Simulation summary

When Ti-doped Σ11 (113)[1-10] symmetric tilt grain boundary in fcc Al (Al-site substitution, d = 2.5 Å from the GB plane, GB area per solute 0.93 nm²) is calculated with r2SCAN (remark: this method missed its lab check; may depend on the cell's size), the segregation energy relative to a substitutional site in bulk Al (negative = favorable segregation) is -0.01 eV.